First-principles data

orthorhombic Ir3 O8 W1 [Immm, orthorhombic] by DFT (PBEsol) => volume 11 Å³/atom
monoclinic ordered In0.5Ga0.5S [C2/c, monoclinic] by r2SCAN+SOC => volume 25 Å³/atom